aqueous [ZnBr(H2O)5]⁺, octahedral, singlet / B3LYP-D4/C-PCM with no outer waters / bond length from Zn to Br 2.487 Å / shortest bond length from Zn to water 2.157 Å / longest bond length from Zn to water 2.182 Å